First-principles data

## AsAuCa in P-6m2
r²SCAN+D3(BJ) results
density of states N(E) averaged over approximately EF ± 0.2 eV: 0.235 states/eV per atom
average vF: 4.477 10⁵ m/s

## MgLa3N in Pmmm, -1% biaxial strain in the (010) plane
r²SCAN+SOC results
density of states N(E) averaged over approximately EF ± 0.2 eV: 0.972 states/eV per atom
strain-induced change in total energy: 1.377 meV per atom
mean in-plane stress σ∥ (positive = tensile): -0.757 GPa

## AlGaSb5Tl3 in Imm2, with the lattice vectors of In3GaAlSb5
PBEsol results
density of states N(E) averaged over approximately EF ± 0.2 eV: 0.057 states/eV per atom

## Ge2Si3Sn5 in Imm2
vdW-DF2 results
density of states N(E) averaged over approximately EF ± 0.2 eV: 0.155 states/eV per atom

## MoTa5 in Cmmm, under 8 GPa pressure
r2SCAN results
density of states N(E) averaged over approximately EF ± 0.2 eV: 1.042 states/eV per atom

## YIr2Ge2 in P4/nmm
r2SCAN results
density of states N(E) averaged over approximately EF ± 0.2 eV: 0.429 states/eV per atom

## rock-salt TaC in Fm-3m, +1.6% uniaxial strain along [110]
r2SCAN results
density of states N(E) averaged over approximately EF ± 0.2 eV: 0.299 states/eV per atom
average vF: 10.01 10⁵ m/s
strain-induced change in total energy: 4.670 meV per atom
uniaxial stress (+ tensile, − compressive): 8.412 GPa

## infinite-layer CuO2Sr, biaxially strained by -3.6% in the (100) plane
vdW-DF results
density of states N(E) averaged over approximately EF ± 0.2 eV: 0.223 states/eV per atom
average vF: 5.659 10⁵ m/s
strain-induced change in total energy: 23.27 meV per atom
mean in-plane stress σ∥ (positive = tensile): -7.742 GPa

## B8 AlAs, biaxially strained by +2% in the (0001) plane
r²SCAN+D3(BJ) results
density of states N(E) averaged over approximately EF ± 0.2 eV: 0.117 states/eV per atom
strain-induced change in total energy: 8.363 meV per atom
mean in-plane stress σ∥ (positive = tensile): 3.822 GPa

## BaCuOS in Pmmm, uniaxial strain ∥ [001]: +1.5%
vdW-DF3-opt2 results
density of states N(E) averaged over approximately EF ± 0.2 eV: 0.459 states/eV per atom
average vF: 4.011 10⁵ m/s
strain-induced change in total energy: 0.490 meV per atom
uniaxial stress (+ tensile, − compressive): 0.608 GPa

## CoW2 in Cmcm
r2SCAN results
density of states N(E) averaged over approximately EF ± 0.2 eV: 0.564 states/eV per atom

## Ta8V in I4/mmm, with the lattice vectors of VMo8
r²SCAN+SOC results
density of states N(E) averaged over approximately EF ± 0.2 eV: 1.173 states/eV per atom